Computed values

Compound, Case, Theory, Remark, Result
low-density amorphous InGaZnO4 (5.24 g/cm³), metal with a share of the trapped electrons at an O vacancy holding one H (charge -1; with two electrons trapped on metals), r²SCAN ΔSCF, "not checked against measurements; a learned potential made the glass; without the cell's charged background, about 0.2 eV higher per unit of positive charge; some sites may ionize in a larger cell; some sites include a lasting rearrangement of the glass; most sites are probably less stable than at charge +1", "average In 3d binding energy shift for 28 sites occupied by In, with respect to the In average in the defect-free film -0.44 eV; lower end of the range of In 3d binding-energy shifts ΔEb at 28 In sites (zero at the In mean of the film without defects) -1.25 eV; In 3d core-level binding energy shift relative to the In average in the defect-free film (maximum over 28 sites where the atom is In) 0.39 eV; site-averaged In 3d CLS in 4-fold oxygen coordination (12 sites, site BE minus mean In BE in the defect-free film) -0.57 eV"
reaction SiH3N(CH3)2* → SiH2N(CH3)2* + H* on Si-terminated tetragonal MoSi2(112) precovered with 2.4 (CH3)3CN per nm², 1.65 nm² cell, harmonic transition-state theory on RPBE//rev-vdW-DF2, "may be too fast, as any rise to the separated fragments isn't counted; the reactant is unbound in this method, so this means little", base-10 logarithm of the forward reaction rate constant in s⁻¹ at 200 °C -8.9; base-10 logarithm of the forward reaction rate constant in s⁻¹ at 300 °C -5.5; base-10 logarithm of the forward reaction rate constant in s⁻¹ at 400 °C -3.1